First-principles data

1. Cu2CdGeS3Se [Cm], (010) surface, 3.9 Å film: DFT (PBEsol) valence band maximum below the vacuum level 5.77 eV
2. Sc4Rh2Ga [R-3m], (0001) surface, 14.5 Å film: DFT (LDA) (remark: doubtful: it includes the strain energy of another functional's geometry) E_surf 1.23 J/m²